Simulation summary

Li4SnGeO6 (C2)
functional: DFT-r2SCAN
atomic volume: 9.2 A^3/atom

HfTiAs2 (R3m)
functional: DFT-r2SCAN
magnitude of CQ(Ti): 8.95 MHz
highest Ti NQR frequency: 1.92 MHz